DFT results

formula	system	method	ground-state Bader charge of Mg [e]
monoclinic zirconia	complex of hafnium at the zirconium position and magnesium at the zirconium position, charge -2, atom: Mg with 7 O at 2.02 to 2.52 Å, part of the defect	DFT (r2SCAN)	1.71